Computed values

Task: estimate the r²SCAN result for the (10-12) face of Zr-Ti-Al compound ZrTiAl (P63/mmc).
Answer: surface energy γ 1.93 J/m2

Q: What does DD-RSH-CAM with spin-orbit coupling give for indium gallium aluminum oxide (InGa2AlO6) (C2/c)?
A: The computed energy gap is 5.38 eV.

Q: What does r²SCAN give for the Np-Ni-Zn compound Np3Ni8Zn (R-3m)?
A: The largest atom-resolved magnetic moment is 3.38 Bohr magnetons, the net magnetization is 0.00 T, the Fermi-level spin polarization magnitude is 0.00 % and the energy of the lowest non-ferromagnetic order relative to the ferromagnetic state is -51 meV per magnetic atom.

Q: What does r²SCAN+rVV10 give for KH2PO4 (P-1)?
A: The heat of formation is -1.99 eV atom⁻¹.
Measurements on KH2PO4 (I-42d) find a formation enthalpy of -1568.3 kJ/mol (298 K).